| Formula | Case | Theory | Remark | Thermochemical threshold Eth(0 K) [eV] |
|---|---|---|---|---|
| gas-phase dissociative electron attachment e⁻ + Cu(OH)(dmap) → Cu(OH)⁻ + dmap | dmap: 1-dimethylamino-2-propoxo | r2SCAN-D4//ωB97X-D3(BJ) | not checked against measurements | 2.22 |
| gas-phase dissociative ionization e⁻ + ZrF(NMe2) → Zr(NMe2)⁺ (rearranged) + F + 2 e⁻ | - | r2SCAN-D4//ωB97X-D3(BJ) | not checked against measurements; a ground state's spin is unsure | 12.41 |
| electron-induced dipolar dissociation of gaseous MoOCl(NH2) into Cl⁻ and MoO(NH2)⁺ | - | B2GP-PLYP-D3(BJ)//ωB97X-D3(BJ) | not checked against measurements; a ground state's spin is unsure | 8.48 |
| gas-phase ion-pair formation e⁻ + SiHMeCl2 → SiHCl2⁻ + CH3⁺ + e⁻ | - | PBE0-D3(BJ)//ωB97X-D3(BJ) | not checked against measurements | 11.58 |
| electron-attachment-induced NH3 loss from gas-phase NiCl2(NH3) giving NiCl2⁻ | - | ωB97M-V//ωB97X-D3(BJ) | not checked against measurements | -1.77 |
| gas-phase dissociative electron attachment e⁻ + GeMeBr3 → GeBr3 + CH3⁻ | - | CCSD(T)//ωB97X-D3(BJ) | not checked against measurements | 3.20 |
| gas-phase dissociative electron attachment e⁻ + Te(iPr)Cl → Te(iPr)⁻ + Cl | - | B2GP-PLYP-D3(BJ)//ωB97X-D3(BJ) | not checked against measurements | 0.92 |
| gas-phase dissociative ionization e⁻ + MoCl2(OMe) → MoCl2 + OCH3⁺ (rearranged) + 2 e⁻ | - | B2GP-PLYP-D3(BJ)//ωB97X-D3(BJ) | not checked against measurements | 11.14 |
| gas-phase DI channel e⁻ + HfCl3(NC4H8) → 2e⁻ + HfCl2(NC4H8)⁺ + Cl | ligand: pyrrolidino | PBE0-D3(BJ)//ωB97X-D3(BJ) | not checked against measurements | 11.92 |
| electron-attachment-induced NH3 loss from gas-phase W(CO)2(NH3) giving W(CO)2⁻ | - | ωB97M-V//ωB97X-D3(BJ) | not checked against measurements; spin-contaminated | -0.07 |
| gas-phase dissociative electron attachment e⁻ + MoMeCl4 → MoCl4 + CH3⁻ | - | CCSD(T)//ωB97X-D3(BJ) | not checked against measurements; some of this molecule's thresholds have a large triples correction | 1.00 |
| the gas-phase dissociative electron attachment e⁻ + TiCp(OH)2 → Ti(OH)2 + Cp⁻ | - | r2SCAN-D4//ωB97X-D3(BJ) | not checked against measurements | 2.31 |
| gas-phase dissociative ionization e⁻ + AlMeI2 → AlMeI⁺ + I + 2 e⁻ | - | PBE0-D3(BJ)//ωB97X-D3(BJ) | not checked against measurements | 10.26 |
| gas-phase dissociative electron attachment e⁻ + Ti(C5Me5) → Ti + C5Me5⁻ | - | PBE0-D3(BJ)//ωB97X-D3(BJ) | not checked against measurements; a ground state's spin is unsure | 2.36 |
| gas-phase dissociative attachment (e + ZnCl(NH2) → NH2⁻ + ZnCl) | - | PBE0-D3(BJ)//ωB97X-D3(BJ) | not checked against measurements | 2.82 |
| the gas-phase dissociative ionization e⁻ + Ru(CO)4(thf) → Ru(CO)3(thf) + CO⁺ + 2 e⁻ | thf: tetrahydrofuran | B2GP-PLYP-D3(BJ)//ωB97X-D3(BJ) | not checked against measurements | 15.10 |
| gas-phase dissociative electron attachment e⁻ + ZnMe(CF3) → ZnMe + CF3⁻ | - | B2GP-PLYP-D3(BJ)//ωB97X-D3(BJ) | not checked against measurements | 1.49 |
| the gas-phase dissociative electron attachment e⁻ + GeH(OMe) → GeH⁻ + OCH3 | - | ωB97M-V//ωB97X-D3(BJ) | not checked against measurements | 2.66 |
| the gas-phase dissociative electron attachment e⁻ + WEtF5 → WF5 + C2H5⁻ | - | B2GP-PLYP-D3(BJ)//ωB97X-D3(BJ) | not checked against measurements | 2.32 |
| the gas-phase dissociative electron attachment e⁻ + C2F3Br → CFBrCF + F⁻ | parent molecule: bromotrifluoroethylene | r2SCAN-D4//ωB97X-D3(BJ) | not checked against measurements | 1.98 |
| gas-phase dissociative ionization e⁻ + Ta(NMe2) → Ta + NMe2⁺ + 2 e⁻ | - | PBE0-D3(BJ)//ωB97X-D3(BJ) | not checked against measurements; an atom's spin-orbit lowering may be too small; a ground state's spin is unsure; the ion is taken intact, though it has a lower isomer | 12.26 |
| electron-induced dipolar dissociation of gaseous CH3 into H⁻ and CH2⁺ | - | r2SCAN-D4//ωB97X-D3(BJ) | not checked against measurements | 14.55 |
| dissociative electron capture by gaseous CClI2 to give CI2 + Cl⁻ | - | CCSD(T)//ωB97X-D3(BJ) | not checked against measurements | -0.55 |
| gas-phase electron-impact dissociative ionization In(NCO)2 + e⁻ → NCO⁺ + In(NCO) + 2e⁻ | - | ωB97M-V//ωB97X-D3(BJ) | not checked against measurements | 13.36 |